Calculations on a neutral O vacancy (site 2 of 3) in PbSnO3 (C2/c) (40-atom cell) with HSE06 yield a mean outward shift of the defect site's first shell of neighbours of -0.073 Å and a largest shift of a host atom of 0.529 Å.
With PBEsol+DMFT, we obtain for a freestanding sheet of Hf3V2S10 (C2/m, no. 12) (layer count 1) a calculated band gap of 0.0 eV.
Calculations on a freestanding sheet of Mo2ReS4Se2 (Cm, no. 8) (layer count 1) with MS0 yield a density of states within about 0.2 eV of the Fermi level of 0.477 states/eV per atom.
Calculations on the (110) face of Au3Cu (Pmmm, no. 47) (thickness t = 6.1 Å) with r2SCAN yield a density of states within about 0.2 eV of the Fermi level of 0.361 states/eV per atom.
Calculations on a neutral C vacancy (site 4 of 4) in Ti5NbAl2C4 (P3m1) (48-atom cell) with r2SCAN+SOC yield a density of states within about 0.4 eV of the Fermi level of 0.354 states/eV per atom.
With PET-MAD-S 1.6+D3(BJ) (machine-learned potential), we obtain for S incorporated on the Se sublattice (S_{Se}) in FrAu3Se2 (P-3m1, no. 164) (1-in-12 replacement) (remark: doubtful: it relaxed to a cell whose proportions differ from the given one's by over 8%) a substitution energy of -0.3 eV.
Calculations on Mn2Fe (C2/c, no. 15) with MACE-MPA-0 (machine-learned potential) yield a volume of 11 Å³/atom.
Calculations on the (100) face of LaCoIrGe2 (I-4m2, no. 119) (thickness t = 4.1 Å) with GAM yield a work function of 3.8 eV.
Calculations on Ag4CuZn5 (P4/mmm) with HISS yield a density of states within about 0.2 eV of the Fermi level of 0.212 states/eV per atom.
Calculations on Y incorporated on the Ba sublattice (Y_{Ba}) (10-fold site) in Ba4OBr6 (P63mc, no. 186) (1-in-16 replacement) with r2SCAN yield a calculated widest gap near the Fermi level of 4.161 eV and a calculated gap between filled and empty levels of 0.166 eV.
Calculations on CZSiS (Pmn21, no. 31) with HSE06 yield a calculated widest gap near the Fermi level of 2.646 eV and a calculated gap between filled and empty levels of 2.646 eV. In the lab, it shows a band gap of 3.04 eV (orthorhombic, wurtzite-derived).
With SevenNet-0+D3(BJ) (machine-learned potential), we obtain for In6PSb5 (C2, no. 5) a volume of 33 Å³/atom.
Calculations on the (11-20) face of Mg4ZnSe5 (R3m, no. 160) (thickness t = 6.2 Å) with LDA yield an electron affinity of 3.5 eV.
With r2SCAN, we obtain for a bismuth dopant on an aluminum site in double perovskite strontium aluminum tantalate (1 out of 4) a calculated widest gap near the Fermi level of 2.704 eV and a calculated gap between filled and empty levels of 2.704 eV.
With r2SCAN, we obtain for NiAg2Cu4 (I4mm, no. 107) a lattice constant a of 2.791 Å, a lattice constant c of 23.27 Å, a density of 9.683 g/cm³, a mean distance to the nearest neighbour of 2.516 Å and a shortest distance between two atoms of 2.429 Å.
Calculations on BaTiAs2O8 (P-3) with PBEsol yield a volume of 14 Å³/atom.
With LDA, we obtain for MoCrC2 (P63/mmc) a density of states within about 0.4 eV of the Fermi level of 0.585 states/eV per atom.
With r2SCAN+rVV10, we obtain for a neutral Tl-on-Te antisite (Tl_{Te}) (next to 3 Ti) in TlCuTiTe3 (P-1, no. 2) (relative to the pure elements, supercell of 36 atoms) a formation energy of 1.9 eV.
Calculations on Na4H4Cl5F3 (Cm, no. 8) with PBEsol yield a volume of 17 Å³/atom.
With PBEsol, we obtain for the (110) face of Ti2FePt (P4/mmm, no. 123) (thickness t = 10.1 Å) a density of states within about 0.2 eV of the Fermi level of 0.933 states/eV per atom.
Calculations on MgTl2SnS4 (I-42m, no. 121) with HSE12s+SOC yield a calculated widest gap near the Fermi level of 1.181 eV and a calculated gap between filled and empty levels of 1.181 eV.
Calculations on Cl incorporated on the O sublattice (Cl_{O}) (site 3 of 3) in Ru2O5 (C2/c, no. 15) (1-in-20 replacement) with PBEsol yield a density of states within about 0.4 eV of the Fermi level of 0.645 states/eV per atom.
With HSE06, we obtain for hexagonal LaH3O3 a calculated band gap of 5.4 eV.
Calculations on the (11-20) surface of InAl3As2Sb2 (P3m1) (6.4 Å film) with HSE06 yield a mean distance to the nearest neighbour of 2.548 Å, a distance between the film's outermost nuclei of 5.217 Å and a shortest distance between two atoms of 2.408 Å.
Calculations on the (10-10) face of BaNi2Ge (P63/mmc, no. 194) (thickness t = 7.1 Å) with LDA (remark: doubtful: it includes the strain energy of another functional's geometry) yield a surface energy of 1.7 J/m2.
With PET-OMat-S+D3(BJ) (machine-learned potential), we obtain for AuAlS2 (Ibam, no. 72) a bulk modulus of 32 GPa.
Calculations on a neutral Se-site vacancy (V_{Se}) (site 1 of 6) in Ga3AlTeSe3 (P3m1, no. 156) (relative to the pure elements, supercell of 64 atoms) with PET-OMat-S+D3(BJ) (machine-learned potential) (remark: doubtful: the cell, or its vacuum, may be too small for this result) yield a formation energy of 2.6 eV.
Calculations on Cd2TeSe (P-4m2, no. 115) with r2SCAN yield a mean electron effective mass of 0.09 m_e.
With PBEsol, we obtain for the (010) face of In3GaP3Sb (Amm2, no. 38) (thickness t = 16.7 Å) an electron affinity of 4.3 eV.
Calculations on AgHg2BSe4 (I-4, no. 82) with PBEsol yield a bulk modulus of 63 GPa.
With r2SCAN, we obtain for uranous-uranic oxide (P-62m, no. 189) a net magnetic moment of 0.2 μB/atom.
With HSE06+D3, we obtain for a sheet of SnGeS2Se2 (Cm) (1 layer) a calculated smallest direct gap of 1.271 eV and a hole mass (harmonic mean over directions) of 0.527 m_e.